## Ruddlesden-Popper Ca3Ti2O7, (001) film at -2% biaxial strain, space group Cmc21, the ideal Ruddlesden-Popper cell's axes a ≤ b
r2SCAN+rVV10 results
remark: not checked against measurements; the cell is polar, so this may be a frozen ferroelectric's response
ionic contribution to the polarization based on formal charges: 5.2 μC cm⁻²

## TiO2 in the rutile structure with Sc on 2 of the Ti sites and F on 2 of the O sites in 8 formula units, lowest-energy config. found, stress = 0, SG P1, ideal rutile axes, a ≤ b
LDA results
remark: not checked against measurements; the cell is polar, so this may be a frozen ferroelectric's response; undoped rutile TiO2 comes out much too soft; includes local shifts around the defects
ionic contribution to the polarization based on formal charges: 15.6 μC cm⁻²

## rutile TiO2 supercell (8 formula units) with 1 Zr substituting for Ti, (110) film at +2% biaxial strain, space group Cm, the ideal rutile cell's axes a ≤ b
r2SCAN+rVV10 results
remark: not checked against measurements; functionals disagree on how polar it is; for one orientation of the dopants; the cell is polar, so this may be a frozen ferroelectric's response; its symmetry isn't settled; undoped rutile TiO2 comes out much too soft; includes local shifts around the defects
ionic contribution to the polarization based on formal charges: 1.0 μC cm⁻²

## anatase TiO2 co-doped with 1 Be on Ti and 2 F on O sites per 8 formula units, relaxed to zero stress, lowest-energy configuration sampled, SG P1, axes as in ideal anatase, a ≤ b
r2SCAN+rVV10 results
remark: not checked against measurements; the cell is polar, so this may be a frozen ferroelectric's response; includes local shifts around the defects
ionic contribution to the polarization based on formal charges: 17.5 μC cm⁻²

## rutile-phase TiO2 containing 2 B in place of Ti and 1 vacant O site per 16 formula units, lowest-energy config. found, stress = 0, SG P1, ideal rutile axes, a ≤ b
PBEsol results
remark: not checked against measurements; the cell is polar, so this may be a frozen ferroelectric's response; undoped rutile TiO2 comes out much too soft; includes local shifts around the defects
ionic contribution to the polarization based on formal charges: 27.1 μC cm⁻²

## perovskite SrTiO3 with 1 Ba for Sr in 4 formula units, (001) film at 0% biaxial strain, space group Pm, pseudocubic axes a ≤ b
PBEsol results
remark: not checked against measurements; for one orientation of the dopants; the cell is polar, so this may be a frozen ferroelectric's response; omits the quantum motion that keeps real SrTiO3 non-polar; includes local shifts around the defects
ionic contribution to the polarization based on formal charges: 16.1 μC cm⁻²

## 16-formula-unit anatase TiO2 cell containing 1 Zn_Ti and 1 oxygen vacancy (V_O), lowest-energy config. found, stress = 0, SG Pm, ideal anatase axes a ≤ b
LDA results
remark: not checked against measurements; the cell is polar, so this may be a frozen ferroelectric's response; includes local shifts around the defects
ionic contribution to the polarization based on formal charges: 2.8 μC cm⁻²

## TiO2 in the rutile structure with P on 1 of the Ti sites and N on 1 of the O sites in 8 formula units, lowest-energy config. found, stress = 0, SG P1, ideal rutile axes, a ≤ b
r2SCAN+rVV10 results
remark: not checked against measurements; the cell is polar, so this may be a frozen ferroelectric's response; undoped rutile TiO2 comes out much too soft; includes local shifts around the defects
ionic contribution to the polarization based on formal charges: 26.8 μC cm⁻²

## rutile TiO2 supercell (8 formula units) with 1 Zr substituting for Ti, (110)-oriented film, in-plane lattice fixed to that of SnO2, space group Cm (No. 8), axes as in undistorted rutile, chosen so that a ≤ b
LDA results
remark: not checked against measurements; functionals give different space groups; for one orientation of the dopants; the cell is polar, so this may be a frozen ferroelectric's response; undoped rutile TiO2 comes out much too soft; includes local shifts around the defects
ionic contribution to the polarization based on formal charges: 27.0 μC cm⁻²

## perovskite phase of BaTiO3, orthorhombic Amm2 film, (001) epitaxy, isotropic in-plane strain +3%, pseudocubic b ≥ a
PBEsol results
remark: not checked against measurements; the cell is polar, so this may be a frozen ferroelectric's response
ionic contribution to the polarization based on formal charges: 32.5 μC cm⁻²

## a (111) superlattice of perovskite SrTiO3 and LaAlO3, 2 and 2 cation planes in turn, stress-free, space group R3, pseudocubic axes a ≤ b ≤ c
r2SCAN+rVV10 results
remark: not checked against measurements; functionals give different space groups; the cell is polar, so this may be a frozen ferroelectric's response; omits the quantum motion that keeps real SrTiO3 non-polar
ionic contribution to the polarization based on formal charges: 3.9 μC cm⁻²

## rutile TiO2 supercell (8 formula units) with 1 Zr substituting for Ti, (110)-oriented film, in-plane lattice fixed to that of MoO2, space group Cm (No. 8), axes as in undistorted rutile, chosen so that a ≤ b
r2SCAN+rVV10 results
remark: not checked against measurements; for one orientation of the dopants; the cell is polar, so this may be a frozen ferroelectric's response; undoped rutile TiO2 comes out much too soft; includes local shifts around the defects
ionic contribution to the polarization based on formal charges: 5.3 μC cm⁻²

## SrTiO3 (perovskite, 4 f.u. cell, 1 Zr in place of Ti), (001) epitaxial film at a biaxial misfit strain of +1%, P1 phase, pseudocubic axes chosen so that a ≤ b
LDA results
remark: not checked against measurements; for one orientation of the dopants; the cell is polar, so this may be a frozen ferroelectric's response; omits the quantum motion that keeps real SrTiO3 non-polar; includes local shifts around the defects
ionic contribution to the polarization based on formal charges: 17.7 μC cm⁻²

## SrTiO3 (perovskite, 4 f.u. cell, 1 Hf in place of Ti), (001) layer strained to match LaNiO3 in plane, space group P4, pseudocubic setting with a ≤ b
LDA results
remark: not checked against measurements; for one orientation of the dopants; the cell is polar, so this may be a frozen ferroelectric's response; omits the quantum motion that keeps real SrTiO3 non-polar; includes local shifts around the defects
ionic contribution to the polarization based on formal charges: 13.9 μC cm⁻²

## rutile-phase TiO2 containing 2 Al in place of Ti and 1 vacant O site per 8 formula units, most stable configuration found, (110)-oriented film at 50% of the strain needed to lattice-match IrO2, Cm symmetry, axes of the ideal rutile cell (a ≤ b)
PBEsol results
remark: not checked against measurements; the cell is polar, so this may be a frozen ferroelectric's response; undoped rutile TiO2 comes out much too soft; includes local shifts around the defects
ionic contribution to the polarization based on formal charges: 16.6 μC cm⁻²

## perovskite CaTiO3 with 1 Sc for Ti and 1 F for O in 8 formula units, lowest arrangement found, stress-free, space group P1, pseudocubic axes a ≤ b ≤ c
r2SCAN+rVV10 results
remark: not checked against measurements; functionals disagree on how polar it is; the cell is polar, so this may be a frozen ferroelectric's response; includes local shifts around the defects
ionic contribution to the polarization based on formal charges: 3.8 μC cm⁻²

## BaTiO3 (perovskite, 8 f.u. cell, 3 Zr in place of Ti), single SQS, zero stress, space group Cm, pseudocubic a ≤ b ≤ c
r2SCAN+rVV10 results
remark: not checked against measurements; the cell is polar, so this may be a frozen ferroelectric's response; includes local shifts around the defects
ionic contribution to the polarization based on formal charges: 17.4 μC cm⁻²

## perovskite phase of SrTiO3, (110) film at +1% biaxial strain, space group Cc, pseudocubic axes a ≤ b
r2SCAN+rVV10 results
remark: not checked against measurements; the cell is polar, so this may be a frozen ferroelectric's response; its symmetry isn't settled; omits the quantum motion that keeps real SrTiO3 non-polar
ionic contribution to the polarization based on formal charges: 14.6 μC cm⁻²

## perovskite phase of KNbO3, R3m phase, no external stress, a ≤ b ≤ c in pseudocubic notation
PBEsol results
remark: not checked against measurements; the cell is polar, so this may be a frozen ferroelectric's response; one mode may be slightly unstable
ionic contribution to the polarization based on formal charges: 24.9 μC cm⁻²

## anatase-phase TiO2 in which 1 Sc and 1 Sb replace Ti atoms in a cell of 8 formula units, lowest-energy configuration found, zero stress, space group Cm, ideal anatase axes with a ≤ b
LDA results
remark: not checked against measurements; the cell is polar, so this may be a frozen ferroelectric's response; includes local shifts around the defects
ionic contribution to the polarization based on formal charges: 1.8 μC cm⁻²

## perovskite SrTiO3 with 1 Ga for Ti and 1 interstitial H in 8 formula units, lowest arrangement found, stress-free, space group Pm, pseudocubic axes a ≤ b ≤ c
r2SCAN+rVV10 results
remark: not checked against measurements; functionals disagree on whether it's polar; the cell is polar, so this may be a frozen ferroelectric's response; its symmetry isn't settled; omits the quantum motion that keeps real SrTiO3 non-polar; includes local shifts around the defects
ionic contribution to the polarization based on formal charges: 9.9 μC cm⁻²

## perovskite (SrTiO3)_4 containing 1 Sr-site La and 1 Ti-site Al, lowest arrangement found, (001) film clamped to the lattice of SrMoO3, space group P1, pseudocubic axes a ≤ b
LDA results
remark: not checked against measurements; for one orientation of the dopants; the cell is polar, so this may be a frozen ferroelectric's response; omits the quantum motion that keeps real SrTiO3 non-polar; includes local shifts around the defects
ionic contribution to the polarization based on formal charges: 9.1 μC cm⁻²

## 8-formula-unit anatase TiO2 cell containing 1 Ba_Ti and 1 oxygen vacancy (V_O), relaxed to zero stress, lowest-energy configuration sampled, SG P1, axes as in ideal anatase, a ≤ b
PBEsol results
remark: not checked against measurements; the anatase cell is probably only metastable; the anatase cell is partly reconstructed; an anion lies between two sites, so this means little; functionals give different space groups; the cell is polar, so this may be a frozen ferroelectric's response; includes local shifts around the defects
ionic contribution to the polarization based on formal charges: 43.1 μC cm⁻²

## perovskite phase of SrTiO3, (001) film clamped to the lattice of SrNbO3, space group Ima2, pseudocubic axes a ≤ b
LDA results
remark: not checked against measurements; the cell is polar, so this may be a frozen ferroelectric's response; omits the quantum motion that keeps real SrTiO3 non-polar
ionic contribution to the polarization based on formal charges: 30.3 μC cm⁻²

## perovskite SrTiO3 supercell of 8 formula units with 2 Ti replaced by Ta and 1 Sr removed, most favorable arrangement found, cell and ions relaxed, space group P2, referred to pseudo-cubic axes a ≤ b ≤ c
r2SCAN+rVV10 results
remark: not checked against measurements; the cell is polar, so this may be a frozen ferroelectric's response; omits the quantum motion that keeps real SrTiO3 non-polar; includes local shifts around the defects
ionic contribution to the polarization based on formal charges: 11.0 μC cm⁻²

## 16-formula-unit anatase TiO2 cell containing 1 Sr_Ti and 1 oxygen vacancy (V_O), lowest-energy config. found, stress = 0, SG Pm, ideal anatase axes a ≤ b
r2SCAN+rVV10 results
remark: not checked against measurements; the cell is polar, so this may be a frozen ferroelectric's response; includes local shifts around the defects
ionic contribution to the polarization based on formal charges: 6.8 μC cm⁻²

## perovskite phase of KTaO3, (001) layer biaxially strained by -2%, P4mm space group, pseudocubic a axis no longer than b
LDA results
remark: not checked against measurements; the cell is polar, so this may be a frozen ferroelectric's response; the soft mode is very sensitive to the pseudopotentials
ionic contribution to the polarization based on formal charges: 17.4 μC cm⁻²

## perovskite-type SrTiO3/BaTiO3 superlattice with (110) interfaces, 1 and 3 cation planes in turn, stress-free, space group Pm, pseudocubic axes a ≤ b
LDA results
remark: not checked against measurements; the cell is polar, so this may be a frozen ferroelectric's response; omits the quantum motion that keeps real SrTiO3 non-polar
ionic contribution to the polarization based on formal charges: 15.5 μC cm⁻²

## anatase TiO2 co-doped with 1 In on Ti and 1 Cl on O sites per 8 formula units, relaxed to zero stress, lowest-energy configuration sampled, SG P1, axes as in ideal anatase, a ≤ b
LDA results
remark: not checked against measurements; functionals give different forms of the anatase cell; functionals disagree on how polar it is; the cell is polar, so this may be a frozen ferroelectric's response; one mode may be slightly unstable; includes local shifts around the defects
ionic contribution to the polarization based on formal charges: 8.8 μC cm⁻²

## perovskite (SrTiO3)_4 containing 1 Sr-site La and 1 Ti-site Al, lowest-energy configuration found, (110) film under +2% biaxial strain, space group P1, pseudocubic axes with a ≤ b
LDA results
remark: not checked against measurements; functionals disagree on how polar it is; for one orientation of the dopants; the cell is polar, so this may be a frozen ferroelectric's response; omits the quantum motion that keeps real SrTiO3 non-polar; includes local shifts around the defects
ionic contribution to the polarization based on formal charges: 3.5 μC cm⁻²

## perovskite-type SrTiO3/BaZrO3 superlattice with (001) interfaces, 2 and 2 cation planes in turn, stress-free, space group Pc, pseudocubic axes a ≤ b
r2SCAN+rVV10 results
remark: not checked against measurements; the cell is polar, so this may be a frozen ferroelectric's response; omits the quantum motion that keeps real SrTiO3 non-polar
ionic contribution to the polarization based on formal charges: 19.0 μC cm⁻²

## rutile TiO2 with 2 Ga for Ti and 2 Cl for O in 8 formula units, lowest arrangement found, stress-free, space group Cm, the ideal rutile cell's axes a ≤ b
PBEsol results
remark: not checked against measurements; the cell is polar, so this may be a frozen ferroelectric's response; undoped rutile TiO2 comes out much too soft; includes local shifts around the defects
ionic contribution to the polarization based on formal charges: 23.0 μC cm⁻²